DFT results

Within harmonic transition-state theory on r²SCAN+rVV10//rev-vdW-DF2, the reaction Sc(CH3NC(CH3)NCH2)(Me-amd)2* → Sc(Me-amd)2* + CH3NC(CH3)NCH2* on Al/Sc-terminated Al3Sc(111) (Me-amd: N,N'-dimethylacetamidinate) (remark: the same calculation in rev-vdW-DF2 missed its lab check on barriers; the barrier may be too low, as DFT didn't follow the whole path) is found to have a 200 °C forward rate constant, log10(k/s⁻¹) of 6.5, a 300 °C forward rate constant, log10(k/s⁻¹) of 7.6, a 400 °C forward rate constant, log10(k/s⁻¹) of 8.3 and a log10(k_rev/s⁻¹) at 300 °C, per site at unit coverages of 3.8. Within PBE0-D3(BJ), the gas-phase reaction SiMe3(OEt) + NH3 → SiMe2(NH2)(OEt) + CH4 (remark: not checked against measurements; the barrier from the reactants' complex may be much higher) is found to have an enthalpy of activation at 298 K (one step, relative to separated reactants) of 185.9 kJ mol⁻¹ and a ΔS_act at 298 K, 1 bar (one step, reactants at infinite separation) of -150 J/(mol K).